1. diamond cubic Si, Sb–Te defect pair (Sb_Si–Te_Si), net spin 0 μB at charge +3 and 1 μB at charge +2: HISS (remark: the pair isn't bound at some charges; such values missed their lab check) PL band width W(0 K) for electron capture by the +3 state 0.13 eV
2. 4H-SiC (P6_3mc, #186), N–vacancy defect pair (N_C–V_Si), on the hexagonal site of C and the quasi-cubic site of Si, net spin 2 μB at charge -1 and 1 μB at charge -2: DD-r²SCAN (remark: such values missed their lab check) PL band width W(0 K) for electron capture by the -1 state 0.36 eV, 0 K emission peak width (FWHM) for capture of a VBM hole by the -2 charge state 0.38 eV
3. alpha-quartz SiO2 (P3221), Tc on Si's site, net spin 3 μB at charge -2 and 4 μB at charge -3, in a metastable form at charge -2: HSE06 hybrid DFT (remark: an unsure charge correction; such values missed their lab check) 0 K emission peak width (FWHM) for capture of a VBM hole by the -3 charge state 0.60 eV
4. ordered Hf0.5Zr0.5O2 (Pc, #7), S-on-O substitution, on the O site with 1 Hf + 2 Zr neighbours at a mean 2.11 Å, net spin 0 μB at charge 0 and 1 μB at charge -1, in a metastable form at charge 0: HSE06 hybrid DFT (remark: the host also self-traps holes; such values missed their lab check) 0 K emission peak width (FWHM) for capture of a VBM hole by the -1 charge state 0.52 eV